Computed values

When a free-standing (001) film of 6 cation layers cut from polar orthorhombic (Pca21) HfO2 (polar axis c, with 2 × (O replaced by NH) on each face per 26 Å² cell, faces named by its polarization as cut) is calculated with r2SCAN+rVV10 (remark: not checked against measurements; the film left that phase as it relaxed, and what it became depends on the search), the excess stress per face along the cell's 5.01 Å edge (positive if tensile) is -2.47 N/m, the excess stress per face perpendicular to the cell's 5.01 Å edge (positive if tensile) is 1.01 N/m and the magnitude of the shear excess stress per face along the cell's 5.01 Å edge is 4.66 N/m.